[r2SCAN+D3(BJ)+SOC] Ge5Si [P31m], Al on the Si site (AlSi), 1 in 6 (remark: doubtful: it includes the strain energy of another functional's geometry): substitution energy = 0.27 eV
[r²SCAN] HfZr2TiS2O6 [C2] (remark: doubtful): me* = 5.31 m_0
[HISS] LiFeAl2O6 [C2/m], (010) surface, 12.6 Å film (remark: not the ground state; doubtful: it includes the strain energy of another functional's geometry): specific surface energy = 1.51 J/m^2
[LDA] ScSbO4 [C2/c]: calculated largest Eg near the Fermi energy = 2.543 eV, calculated ε(lowest unoccupied) − ε(highest occupied) = 2.543 eV